First-principles data

Within r²SCAN+rVV10, Tl2BaIn2I6 (I4/mmm) is found to have a mean atomic volume of 40 Å³/atom.

Within r²SCAN, CaZnNI (Pmma) is found to have a computed minimum direct energy gap of 2.81 eV.

Na₂CdSe₂ (I-42d) was studied in r²SCAN+rVV10, where its mean atomic volume equals 25 Å³/atom.

TaMo₂ (I4/mmm) was studied in r²SCAN, where its enthalpy of formation equals -0.2 eV atom⁻¹.

Within HSE06, GaTeCl (P63mc) is found to have a computed bandgap energy of 2.5 eV.

Within r²SCAN, from the Fermi surface, ScAgGe (P6₃mc) is found to have a direction-averaged plasma frequency of 1.45 eV.

AlOs(CN)₅ (Imm2) was studied in r²SCAN+rVV10, where its frequency of the lowest-lying optical mode equals 66 cm⁻¹, its max. Gamma-point phonon frequency (incl. LO/TO splitting) equals 2251 cm⁻¹, its total hyperbolic bandwidth equals 204 cm⁻¹ and its frequency of the softest polar mode equals 296 cm⁻¹.

Within r²SCAN, Tl₂SrO₂ (R-3m) is found to have a mean atomic volume of 21 Å³/atom.

Ca2GaGe (Amm2) was studied in r²SCAN, where its enthalpy of formation equals -0.7 eV atom⁻¹.

Within r²SCAN+rVV10, InHfS4Cl (Pmmn) is found to have an electron DOS mass of 0.73 m₀, a minimum directional electron effective mass of 0.28 m₀, a heaviest principal electron mass of 2.94 m₀, a vertical energy gap from the conduction band edge to the next band up of 0.43 eV, a density of states effective mass of holes m_dh of 1.74 m₀ and a lowest hole effective mass in any crystal direction of 0.47 m₀.

Within a calculation of effective masses (r²SCAN on HSE06's structure, without spin-orbit coupling), SnWO4 (I41/a) is found to have an averaged hole mass from the r2SCAN meta-GGA of 1.26 m₀, an electron DOS mass of 4.37 m₀, a minimum directional electron effective mass of 0.69 m₀, a heaviest principal electron mass of 17.32 m₀, a vertical energy gap from the conduction band edge to the next band up of 0.59 eV and a density of states effective mass of holes m_dh of 3.64 m₀.

Within r²SCAN, BeAlWN₃ (P3m1) is found to have a ρ of 7.75 g/cm3, a formation energy with respect to competing phases of 55 meV atom⁻¹ and a crystal binding energy relative to isolated atoms of 6.05 eV atom⁻¹.